Simulation summary

Q: What does r2SCAN give for SiN (space group P-3m1)?
A: The formation energy is -0.80 eV per atom.

Q: What does r2SCAN give for LaNbMoAl4 (space group I-4m2)?
A: The formation energy is -0.37 eV per atom.

Q: What does the study of a defect in HSE06 (with r2SCAN's lattice and size correction) give for a substitutional As impurity at the Se site (AsSe) in Al₂BeZn₅Cu₂Se₄S₆ (space group C222)?
A: The defect's acceptor level by HSE06, above the valence-band top is 0.74 eV and the defect's deepest level by HSE06, from the nearer band edge is 0.74 eV.

Task: estimate the r2SCAN result for MoAl₇Ag₈F₃₂ (space group P-1).
Answer: density 5.04 g/cm³, energy above competing phases 56 meV/atom and cohesive energy 4.56 eV/atom

Task: estimate the the Bethe-Salpeter equation (on r2SCAN's bands, from HSE06's gap) result for Th₂CaN₃F (space group R-3m) (gap: HSE06).
Answer: photon energy of the first bright exciton (counted from HSE06's gap) 2.81 eV

Task: estimate the r2SCAN+rVV10 result for Sc₂AgNaO₄ (space group P-3m1).
Answer: energy above competing phases 1 meV/atom

Q: What does HSE06+D3 give for Mo₇W₂Se₅S₆₁ (space group P1)?
A: The net magnetic moment is 0.00 μB per atom.

Q: What does r2SCAN give for the H interstitial (Hᵢ) in CrSi₂ (space group I4/mmm)?
A: The binding energy of one added H atom is -1.38 eV, the volume that one added H atom takes up is 3.4 Å³ and the change of the cell's net moment with one H atom added is 0.00 μB.

Q: What does constrained RPA (on r2SCAN's bands without spin) give for CuCl₂ (space group Pnnm) (bands: r2scan)?
A: The repulsion U in the frontier d bands by constrained RPA is 2.3 eV, the ratio U/W of the frontier d bands by constrained RPA is 3.82 and the ratio of the cost of moving an electron between two ions to its orbitals' spread by hopping is 3.63.

As measured, NdSb (Fm-3m) has a formation enthalpy of -58.8 kcal/mol, or -1.27 eV/atom (NaCl type).
Q: What does r2SCAN+rVV10 give for NdSb (space group Fm-3m)?
A: The formation energy is -1.45 eV per atom.

Q: What does r2SCAN+rVV10 give for LiSr3AlSb2Se2 (space group P21/c)?
A: The theoretical band gap is 1.21 eV.

Q: What does r2SCAN+rVV10 give for SbSCl (space group R3m)?
A: The volume is 26.7 Å³ per atom.